Ti8Si(100) slab (I4/mmm, #139), slab thickness = 8.6 Å by N12 → DOS within ~0.2 eV of E_F 1.379 states/eV per atom
Cs2TlRuF6 (Fm-3m) by mBEEF → DOS within ~0.2 eV of E_F 0.832 states/eV per atom, spin polarisation of the electronic states near the Fermi level -100 %, maximum local spin moment 0.847 Bohr magnetons
Ag3CaSr2(10-10) slab (P-3m1, #164), slab thickness = 13.9 Å by r2SCAN meta-GGA → DOS within ~0.2 eV of E_F 0.782 states/eV per atom
Mg2Sc3Pd4 (P-3m1), (0001) surface, 8.7 Å film by BEEF-vdW → DOS within ~0.2 eV of E_F 0.762 states/eV per atom